Computed values

We ran HSE06 on Zn6TeS5 in P31m and found that its D$_{calc}$ is 4.421 g/cm3, its average nearest-neighbor distance is 2.374 angstrom, its unit-cell edge length a is 6.781 angstrom, its c is 6.414 angstrom, its average distance from Te to its 4 nearest neighbors is 2.612 angstrom and its average distance from S to its 4 nearest neighbors is 2.363 angstrom.

When ZrTa$_2$MoSiGe in C2 is calculated with PBEsol, the atomic volume is 16.5 Å^3/atom.

When the Mg$_{Ga}$ defect in ScZnGaO$_4$ in Imma (1 in 4) is calculated with PBEsol, the substitutional energy is 0.33 eV.

When the AgInBi(110) surface in F$\bar{4}$3m (7.2 Å film) is calculated with PBEsol+D3(BJ) (remark: doubtful), the average DOS within approximately ±0.2 eV of the Fermi level is 0.525 states/eV per atom.

When V(Fe)^{×} in UFe2B6 in Immm, #71 (27-atom simulation cell) is calculated with LDA, the average DOS within approximately ±0.4 eV of the Fermi level is 0.754 states/eV per atom, the net magnetic moment of the simulation cell (spin only) is 0.000 Bohr magnetons and the highest spin moment of any atom is 0.000 Bohr magnetons.

We ran r2SCAN on the AuSn$_2$(001) surface in C2/c (4.3 Å film) and found that its surface formation energy is 0.54 J m⁻².

We ran rVV10 on CoMg2In2 in P4/mmm and found that its E$_f$ is 0.16 eV/atom.

When the SrAu$_3$Si$_2$(100) surface in C2/m (14.6 Å film) is calculated with PBEsol (remark: doubtful), the average DOS within approximately ±0.2 eV of the Fermi level is 0.293 states/eV per atom.

We ran r²SCAN+rVV10 on Sn$_4$S$_2$OSe$_3$Te$_2$ in Pm and found that its average DOS within approximately ±0.4 eV of the Fermi level is 0.213 states/eV per atom.

When Mn$_2$Fe$_2$Pd$_3$Ni in F222 is calculated with BEEF-vdW, the calculated E$_g$ is 0.00 eV.

When Ir$_7$Pt in Fm$\bar{3}$m is calculated with LDA, the average DOS within approximately ±0.4 eV of the Fermi level is 1.064 states/eV per atom.

We ran HSE06 on the (010) surface of SrPtZn in Pnma (8.9 Å film) (remark: doubtful) and found that its average DOS within approximately ±0.2 eV of the Fermi level is 0.345 states/eV per atom.

When the V$_4$N$_3$(100) surface in I4/mmm (4.0 Å film) is calculated with PBEsol, the average DOS within approximately ±0.2 eV of the Fermi level is 0.680 states/eV per atom.

When the (110) surface of MnCoGa in I4mm (6.3 Å film) is calculated with HSEsol (remark: doubtful), the electron work function is 4.54 eV.

We ran HSEsol on the (11-20) surface of Cd5STe4 in R3m (9.0 Å film) and found that its electron affinity χ is 3.87 eV.

When the V$_{Au}^{×}$ defect (site 2 of 2) in MnAu$_2$ in Pnma (24-atom cell) is calculated with r2SCAN, the mean radial shift ⟨Δr⟩ of the defect's first neighbours (negative if inward) is -0.053 angstrom and the greatest distance moved by any host atom is 0.131 angstrom.

When the (11-20) surface of TaCrAlC in P-6m2 (7.4 Å film) is calculated with PBEsol (remark: doubtful), the average DOS within approximately ±0.2 eV of the Fermi level is 0.671 states/eV per atom, the spin polarization ratio near the Fermi energy is 0.44 % and the highest spin moment of any atom is 1.567 Bohr magnetons.

We ran BEEF-vdW on SnSb$_4$Se$_7$ in P$\bar{3}$m1 and found that its calculated widest band gap in the vicinity of the Fermi level is 0.400 eV and its calculated gap between the highest occupied and lowest unoccupied levels is 0.400 eV.

We ran HSE06 on Ti$_6$Ni$_2$N in C2/m (remark: doubtful: the k-mesh, or the interpolation on it, may be too coarse) and found that its average DOS within approximately ±0.2 eV of the Fermi level is 0.521 states/eV per atom.

When Co$_3$PtNi$_2$ in I4$_1$/amd is calculated with PBEsol, the average DOS within approximately ±0.4 eV of the Fermi level is 1.168 states/eV per atom, the spin polarization ratio near the Fermi energy is -61.08 %, the Hill-averaged shear modulus G$_H$ is 116.2 GPa, the Young's modulus (Voigt–Reuss–Hill average) is 300.1 GPa, the C$_{11}$ is 332.0 GPa and the C$_{12}$ is 185.4 GPa.

When Sc4CuAu3Ga4 in Pm is calculated with r2SCAN, the D$_{calc}$ is 8.612 g/cm3, the average nearest-neighbor distance is 2.643 angstrom, the unit-cell edge length a is 6.630 angstrom, the b-axis length is 4.317 angstrom, the c is 7.499 angstrom and the β angle of the conventional unit cell is 90.04 °.

We ran N12 on the V$_{Se}^{×}$ defect in YAgSeTe in Cmm2 (32-atom cell, from the pure elements) (remark: doubtful: it includes the strain energy of another functional's geometry) and found that its defect formation enthalpy ΔH$_f$ is 2.72 eV.

We ran HSE06 on the (110) surface of Zr2TaRh in P4/mmm (7.0 Å film) and found that its calculated E$_g$ is 0.00 eV.

When the In$_{Cd}$ defect in MgCdZn$_4$S$_6$ in R3m (1 in 4) is calculated with HSE06, the calculated widest band gap in the vicinity of the Fermi level is 2.185 eV and the calculated gap between the highest occupied and lowest unoccupied levels is 0.000 eV.

We ran PBEsol on Fe$_2$Pd$_6$Cu in Fmmm and found that its unit-cell edge length a is 3.885 angstrom, its b-axis length is 10.90 angstrom, its c is 11.65 angstrom, its D$_{calc}$ is 10.96 g/cm3, its average nearest-neighbor distance is 2.580 angstrom and its separation of the closest pair of atoms is 2.572 angstrom.

When the Pb$_{Cu}$ defect in wurtzite-stannite Cu$_2$CdSiS$_4$ (1 in 8) is calculated with r2SCAN, the unit-cell edge length a is 7.574 angstrom, the b-axis length is 6.607 angstrom, the c is 6.387 angstrom, the average distance from the dopant site to its 4 nearest neighbors is 2.833 angstrom and the relative change in mean atomic volume is 4.529 %.

We ran LDA on the Al$_{Sc}^{×}$ defect in ScCoAl$_5$ in P4/mmm (28-atom cell, from the pure elements) (remark: doubtful: it includes the strain energy of another functional's geometry) and found that its defect formation enthalpy ΔH$_f$ is 3.12 eV.

We ran PET-OMat-S (machine-learned potential) on Mg$_2$AgInS$_4$ in Cm and found that its Hill-averaged shear modulus G$_H$ is 17.02 GPa, its Young's modulus (Voigt–Reuss–Hill average) is 45.84 GPa, its ν$_H$ is 0.347, its polycrystalline longitudinal elastic wave velocity v$_l$ is 4.590 km/s, its polycrystalline transverse sound velocity is 2.222 km/s and its Debye temperature derived from elastic moduli is 257.5 K.

We ran r2SCAN on Sc$_4$TiSb$_5$ in I4/mmm and found that its average DOS within approximately ±0.2 eV of the Fermi level is 0.372 states/eV per atom.

We ran PET-OMat-S (machine-learned potential) on RhPt$_8$ in I4/mmm and found that its E$_f$ is -0.01 eV/atom.

We ran r2SCAN on a neutral Hg vacancy in BeHgGeSe4 in I-4 (35-atom cell, from the pure elements) and found that its defect formation enthalpy ΔH$_f$ is 2.53 eV.

When the SrRh$_2$As$_2$(001) surface in P2$_1$/c (12.6 Å film) is calculated with r2SCAN, the electron work function is 4.08 eV.